| Compound | System | Method | Remark | Result |
|---|---|---|---|---|
| a Ga dangling bond (backed by two Sb and one O) near the interface of Al2O3 on Ga-terminated GaSb(001) | 0.2 Å into the GaSb from interface 1, the upper cation-terminated (001) face of GaSb against Al2O3, total charge 0, reaction: Ga• + HF → Ga-F + H | LC-ωPBE | one path at one site in one model; the released atom ends up bonded, not free; an end point may not be fully relaxed; the path dips below its start; the reactants have a lower arrangement; not checked against measurements | energy of the reaction-path starting point relative to the neutral dangling bond and HF at infinite separation 0.01 eV |
| a-In–Ga–Zn–O with cation ratio In:Ga:Zn = 5:1:6 | O atom (bonded to 2 In and 2 Zn; 3.40 Å from the defect) at an O vacancy holding one H (charge +1; as H on metal; the missing O was bonded to 2 In and 2 Zn; nearest metals In at 1.8 Å, In at 2.1 Å, Zn at 2.4 Å, Zn at 2.7 Å and Zn at 2.9 Å) | LAK on r2SCAN geometries | such values missed their lab check; a learned potential made the glass; includes a lasting rearrangement of the glass | NQCC C_Q for ¹⁷O 2.17 MHz |